Simulation summary

crystal & space group & system & method & energy given off on taking up solid Zn [eV per Zn atom] & first-step zinc uptake by weight of starting material [%] \\
\hline
Sr$_2$PtGe & Amm2, no. 38 & species: Ag Cu Ir Ni Pd Rh Zn & r²SCAN+rVV10 & 0.59 & 3.7 \\